InGaTe (11-20) (space group P3m1, no. 156), 8.3 Å film by DFT-r2SCAN -> DOS within ~0.2 eV of EF 0.209 states/eV per atom
karrooite (MgTi2O5), vanadium-for-titanium substitution, 1 in 12 by BLYP -> total spin magnetic moment of the cell 1 Bohr magnetons, highest spin magnetic moment among all atomic sites 0.883 Bohr magnetons